| formula | case | theory | remark | result |
|---|---|---|---|---|
| (110) surface of silicon with every outermost atom terminated by a single hydrogen atom | etch step (*Si)SiF3 + HF(g) → *SiH + SiF4(g) (HF breaking the last Si-Si back bond; once the site has reacted with 2 HF), 1.25 nm² cell | HSE06-D3(BJ)//r2SCAN+rVV10 with a CCSD(T) cluster correction | r2SCAN+rVV10 missed its lab check on barriers; may include the relief of strain in an etched pit | reverse barrier (from the adsorbed products) 4.63 eV |
| hydroxylated α-cristobalite SiO$_{2}$(101) with 4.9 single silanols per nm² | etch step F2(g) → F (near the surface, with no covalent bond to it) + F (on the site's own Si), with none of the surface's bonds parted, where F isn't free, but shares its unpaired electron with O, 2.1 Å away (the first reaction of F2 near the Si-O back bond of (*O)3SiF), 1.63 nm² cell | r2SCAN+rVV10 | this method missed its lab check on barriers; a lower path may exist; a spin crossing wasn't calculated; another bond may react more easily; its electronic state is in doubt | reverse barrier 0.67 eV |